First-principles data

DLPNO-CCSD(T)/CBS//B3LYP-D4 plus ωB97M-V/SMD solvation predicts that acid hydrolysis of the Si-C bond of SiF$_{3}$-CH$_{2}$NH$_{2}$ by H$_{3}$O⁺ in water (cluster model of an as-deposited or plasma-treated low-k film) (associative attack at 1 molar etchant, with 3 more water molecules included explicitly) (remark: this method missed its lab check) has a Gibbs energy of the reactant complex relative to the separated reactants (25 °C) of -16.4 kJ/mol, a Gibbs energy of the first transition state relative to the separated reactants (2 Si-O bonds form, 25 °C) of 4.2 kJ/mol, a Gibbs energy of the intermediate relative to the separated reactants (adduct, 25 °C) of -28.9 kJ/mol, a Gibbs energy of the second transition state relative to the separated reactants (Si-C breaks and H transfer, 25 °C) of 95.8 kJ/mol and a Gibbs energy of the product complex relative to the separated reactants (25 °C) of -139.6 kJ/mol.
r2SCAN meta-GGA gives an O atom (bonded to 1 In and 2 Ga; 2.99 Å from the defect) at an O vacancy holding one H (charge -1; as H on metal; the missing O was bonded to 1 In and 2 Ga; nearest metals Ga at 1.7 Å, Ga at 1.9 Å, In at 2.2 Å, In at 3.2 Å and Ga at 3.5 Å) in indium gallium oxide (amorphous, 1 In per 2 Ga) (remark: such values missed their lab check; a learned potential made the glass; the structure isn't a minimum in HSE06; metals trap two of the electrons, and in HSE06 such forms are almost never as stable as charge +1) a quadrupole coupling C_Q of ¹⁷O of -4.66 MHz and a field-gradient asymmetry η of 0.88.
rev-vdW-DF2//r2SCAN+rVV10 gives the reaction O-H* + NiCp2 → O-Ni(C5H5)* + CpH (first ligand exchange) on hydroxylated α-Al$_{2}$O$_{3}$(0001) with 15.3 bridging OH/nm² (surface supercell of 1.37 nm²) (remark: r2SCAN+rVV10 missed its lab check on barriers) an activation barrier (from the adsorbed state) of 1.92 eV, a transition-state energy (relative to the separated reactants) of 1.28 eV, a reverse barrier (from an intermediate) of 0.90 eV and an overall barrier (largest rise from any state to a later one, desorption included) of 2.03 eV.
r2SCAN meta-GGA predicts that Cu diffusion by exchange with a vacancy in NbSi$_{2}$ in P6$_{2}$22 (substituting for Nb, as a complex with a vacant Nb site) (remark: not checked against measurements) has a solute-vacancy binding energy (positive if they attract) of 0.14 eV.
PBEsol on r2SCAN geometries gives Fe migration by the vacancy mechanism in HfC in Fm-3m (on Hf's site, paired with a vacancy of Hf) a magnetic moment of Fe (at the transition state) of 1.29 μB.
RPBE gives Mn_Al at the Σ11 (113)[1$\bar{1}$0] symmetric tilt boundary in L1_2-ordered Al$_{3}$Sc (one segregated atom for every 1.11 nm² of boundary) (remark: not checked against measurements) a Rice-Wang change in the work of separation per solute atom (negative if embrittling) (solute left where the cleavage finds it) of 0.77 eV.
r2SCAN+rVV10 on r2SCAN geometries gives Rh interstitial in amorphous SiBCN with an H content of 8% (charge: +1, configurational average over supercells) (remark: not checked against measurements; the glass is a bond-switching model; the guest binds to a flaw of the glass in some cells; charge or spin leaves the guest in some cells; an electronic state is unsure; a saddle is unconfirmed) a barrier to migrate 10 Å from its lowest site of 3.26 eV.
optB88-vdW//rev-vdW-DF2 predicts that the decomposition of surface-bound CH$_{3}$CH$_{2}$OH to surface-bound CH$_{2}$CH$_{2}$OH and H on Mo(110) with 3.6 coadsorbed PF$_{3}$ per nm² (A = 1.12 nm²) (remark: not checked against measurements) has a reaction energy (each species adsorbed separately) of -0.44 eV.
rev-vdW-DF2//r2SCAN+rVV10 gives the reaction O(surface) + F2(g) → 2 F(surface) + 1/2 O2(g) on restructured clean m-ZrO$_{2}$(001) after substituting 2 F for each of 2.8 O atoms per nm² (cell area 1.07 nm²) (remark: not checked against measurements) a mean reaction energy (from zero up to this coverage) of -5.52 eV.
rev-vdW-DF2 gives an ordered monolayer of the phosphonic acid C11H25O3P (R-PO(OH)2 → RPO3H* + ½ H2, R = undecyl) on clean Ta(110) single-crystal surface (1-molecule cell, 4.35 molecules/nm²) (remark: this kind of calculation missed its lab check; such changes were mostly too negative) a change in work function on coating of -2.49 eV.
r2SCAN meta-GGA gives one Cl atom captured by the Si monovacancy in MoSi$_{2}$ in I4/mmm (Cl neighbouring 5 Mo and 9 Si, vacancy creation included, Cl from HCl precursor giving off H$_{2}$, Si removed to its elemental phase) (remark: not checked against measurements; vacancy energies converge slowly with the cell's size in this crystal) a solution energy (without zero-point energy) of 4.68 eV and a solution energy (with zero-point energy) of 4.67 eV.
transition-state theory on RPBE//r2SCAN+rVV10 gives the reaction N-H* + N-Ta(NH2)4* → (N)2Ta(NH2)3* + NH3 (condensation; following N-H* + TaCl5 → N-TaCl4* + HCl and then N-TaCl4* + NH3 → N-TaCl3(NH2)* + HCl and then N-TaCl3(NH2)* + NH3 → N-TaCl2(NH2)2* + HCl and then N-TaCl2(NH2)2* + NH3 → N-TaCl(NH2)3* + HCl and then N-TaCl(NH2)3* + NH3 → N-Ta(NH2)4* + HCl; the grafted Ta is bonded to one NH of the surface) on NH$_{2}$/NH-terminated β-Si$_{3}$N$_{4}$(0001) (6.0 and 6.0 nm⁻², respectively) (simulation cell of area 1.50 nm²) (remark: not checked against measurements; may be largely strain) a log10 of the rate constant of crossing the barrier in s⁻¹ (100 °C) of -8.9, a log10 of the rate constant of crossing the barrier in s⁻¹ (200 °C) of -4.7, a log10 of the rate constant of crossing the barrier in s⁻¹ (300 °C) of -2.0 and a log10 of the rate constant of crossing the barrier in s⁻¹ (400 °C) of -0.1.
LAK on r2SCAN geometries predicts that an H atom (neighbours Zn at 1.86 Å (which has 3 O), In at 2.02 Å (5 O), In at 2.02 Å (2 O); nearest O at 2.70 and 2.71 Å) at an O vacancy holding one H (charge 0; as H on metal; the missing O was bonded to 2 In and 2 Zn; nearest metals In at 1.6 Å, In at 2.1 Å, Zn at 2.3 Å, Zn at 3.1 Å and Zn at 3.5 Å) in amorphous In-Ga-Zn oxide (In:Ga:Zn = 5:1:6) (remark: not checked against measurements; a learned potential made the glass; it may ionize in a larger cell; this form is never the stable one in HSE06) has an isotropic ¹H hyperfine coupling of 126 MHz, a principal ¹H hyperfine value (smallest in size) of 121 MHz, a principal ¹H hyperfine value (middle in size) of 123 MHz and a principal ¹H hyperfine value (largest in size) of 133 MHz.
TASK predicts that a regular Ge-Ge bond with added H near the GeO$_{2}$/Ge(001) interface (model 2) (located in Ge, interface 1 at a distance of 0.0 Å) (remark: one site in one model; the passivant doesn't stay bonded at the defect; the same calculation in HSE06 missed its lab check) has a transition level above valence band of Ge (+1/-1) of 0.67 eV.
r2SCAN on HSE06 geometries predicts that the Mg$_\text{Ga}$–H$_\text{i}$ pair in zinc-blende GaAs (charge -1, spin 1/2, about Cs symmetry, nucleus: Ga with 4 As at 2.46 to 2.57 Å, 4.21 Å from the atom with the most spin) (remark: this charge is never the stable one; not fully relaxed) has a net spin on the atom (in its Voronoi cell) of 0.199 electrons.
r2SCAN+rVV10 gives α-cristobalite SiO$_{2}$(101) hydroxylated with 4.9 single silanols per nm², with Cl in place of 1.2 OH per nm² (cell area 1.63 nm²) a highest occupied level of the slab's upper half (relative to vacuum) of -8.33 eV and a lowest unoccupied level of the slab's upper half (relative to vacuum) of -1.62 eV.
HSE06 hybrid DFT gives CH2 on Te's site in free-standing monolayer 2H-MoTe2 (remark: such sites, shapes and spins missed their lab check) a net spin moment (charge 0) of 0.0 μB.
RPBE predicts that a single In adatom at an A step (with a square microfacet) of Ag(111) has an energy at the step's foot relative to the terrace of -0.372 eV.
LDA on r2SCAN+rVV10 geometries gives (0001)-oriented wurtzite-type Al$_{0.75}$Y$_{0.25}$N between Co(0001) electrodes at zero bias (monodomain film with 8 cation planes and abrupt contacts, chemically ordered with the minority cation in zigzag chains, lattice mismatch taken up by straining the hcp Co) (remark: the same calculation in HSE06 missed its lab check) an electron barrier (interface that the polarization points away from) of 1.17 eV, an electron barrier (interface that the polarization points toward) of 1.41 eV, a hole barrier (interface that the polarization points away from) of 1.61 eV and a hole barrier (interface that the polarization points toward) of 1.37 eV.
PBE0-D3(BJ) on r2SCAN+rVV10 geometries gives the reaction Ti-O + HCl → Ti-Cl + H-O of one molecule with one Ti-O bond in amorphous TiO$_{2}$ network (for one representative 2.03 Å Ti–O bond, attacked Ti coordinated by 6 O, leaving O by 3 Ti, at 107° and 118° to the breaking bond) (remark: a learned potential made the glass) a theoretical gap of the cell at Γ (before the molecule comes) of 4.96 eV.
DD-PBE0 on HSE06 geometries predicts that the N$_\text{O}$–N$_\text{O}$ pair in hexagonal GeO$_{2}$ (charge -1, spin 1/2, about C1 symmetry, nucleus: Ge with 3 O at 1.74 to 1.76 Å and 1 N at 1.81 Å, 1.81 Å from the atom with the most spin) (remark: this charge is never the stable one) has a quadrupole coupling eQVzz/h of ⁷³Ge of 25.5 MHz and a net spin on the atom (in its Voronoi cell) of 0.000 electrons.
r2SCAN meta-GGA gives a free-standing 0.95 nm diameter [001] nanowire of PtSi in Pnma (28 atoms per repeat, as Pt14Si14) a share of the bulk's bonds lost in the ideal cut (bonds of up to 2.9 Å) of 28 % and a share of undercoordinated atoms in the ideal cut of 75 %.
DD-PBE0 on HSE06 geometries predicts that the Ag$_\text{Si}$ defect in 4H-SiC (4H polytype, charge 0, spin 3/2, on the hexagonal site of Si, about C3v symmetry, nucleus: Ag with 4 C at 2.14 to 2.15 Å, part of the defect and with the most spin) has a net spin on the atom (in its Voronoi cell) of 0.472 electrons.
r2SCAN meta-GGA predicts that Al on Ge's site next to interstitial H in diamond-cubic Ge in Fd-3m (at the measured lattice, charge 0, Cs symmetry, local vibrational mode: the 4th highest of 5, mainly a stretch of Ge-Al) (remark: the cell may be too small) has a harmonic wavenumber of 397 cm-1.
HSE06-D3(BJ)//r2SCAN+rVV10 predicts that the reaction Zr(Me2amd)2* + F* + H(Me2amd)(g) → Zr(Me2amd)3* + HF(g) (Me2amd = N,N'-dimethylacetamidinate) at a top Zr atom (originally bonded to 6 F) on β-ZrF$_{4}$ ($\bar{1}$11) facet (cell area 1.80 nm²) (remark: not checked against measurements) has a reaction energy of the ligand's uptake of 0.01 eV.
DD-PBE0 on HSE06 geometries predicts that the Na$_\text{Sr}$–Sc$_\text{Ti}$ pair in tetragonal SrTiO$_{3}$ (charge -1, spin 1/2, about C1 symmetry, nucleus: O with 2 Ti at 1.92 to 2.01 Å and 2 Sr at 2.65 to 2.71 Å, 2.7 Å from the atom with the most spin) (remark: this charge is never the stable one; some of the distortion may be the host's own) has an isotropic ¹⁷O hyperfine coupling a of -4.80 MHz, an axial ¹⁷O hyperfine coupling b (A∥ = a + 2b) of -7.31 MHz, a quadrupole coupling eQVzz/h of ¹⁷O of -1.40 MHz and a net spin on the atom (in its Voronoi cell) of 0.042 electrons.
r2SCAN+rVV10//rev-vdW-DF2 predicts that AlClI$_{3}$* on Al/Cu-terminated θ-CuAl$_{2}$(101) (remark: the same calculation in rev-vdW-DF2 missed its lab check; some starts fell apart, so it may be short-lived) has a formation energy (against Al(s), HCl(g), HI(g) and H2(g)) of -5.78 eV.
r2SCAN+rVV10 gives the ligand transfer F* + Ga(NMe2)3 → NMe2* + GaF(NMe2)2, which hands NMe2 to a top In atom (originally bonded to 3 O and 3 F) on fluorinated In$_{2}$O$_{3}$(111) surface of the bixbyite phase at a F coverage of 3.4 nm⁻² (cell area 1.78 nm²) (remark: not checked against measurements; its electronic state is in doubt; the product has a lower form) a reaction energy (from the separated reactants to the separated products) of 1.19 eV and a desorption energy of the gaseous product of 2.48 eV.
optB88-vdW//rev-vdW-DF2 gives the reaction Si2H6* → SiH3SiH2* + H* on Rh(111) precovered with 2.5 Me-amd per nm² (1.57 nm² cell, Me-amd: N,N'-dimethylacetamidinate) (remark: the same calculation in rev-vdW-DF2 missed its lab check on clean surfaces' barriers; the saddle has no imaginary mode on a rigid slab; the saddle is mainly another motion than the bond's breaking; further bonds break past the saddle) an energy of the transition state relative to the gas-phase reactant of -0.18 eV.
HSE06 hybrid DFT predicts that the Si$_\text{Ga}$–Va$_\text{Ga}$ pair in wurtzite GaN in P6$_{3}$mc (net magnetization 2 μB (q = 0), 1 μB (q = -1)) (remark: the spin is unsure; such values missed their lab check) has an emission width at 0 K (hole capture at charge -1) of 0.33 eV.
G0W0@ωB97X-D3(BJ)//ωB97X-D3(BJ) predicts that gaseous Cr(CO)4(N2) (name: tetracarbonyl(dinitrogen)chromium) (remark: not checked against measurements) has a binding energy of occupied level 13 (counted from the highest, with levels of like energy grouped) of 34.1 eV, a binding energy of occupied level 14 (counted from the highest, with levels of like energy grouped) of 34.7 eV and a binding energy of occupied level 15 (counted from the highest, with levels of like energy grouped) of 35.2 eV.
binary-encounter-Bethe (BEB) theory on G0W0 levels//ωB97X-D3(BJ) predicts that gaseous Ru(OAc) (name: (acetato)ruthenium) (remark: not checked against measurements) has an electron-impact ionization rate coefficient (Maxwellian electrons, kT = 2 eV) of 8.2e-16 m³/s, an electron-impact ionization rate coefficient (Maxwellian electrons, kT = 3 eV) of 5.1e-15 m³/s, an electron-impact ionization rate coefficient (Maxwellian electrons, kT = 5 eV) of 2.7e-14 m³/s and an electron-impact ionization rate coefficient (Maxwellian electrons, kT = 10 eV) of 1.2e-13 m³/s.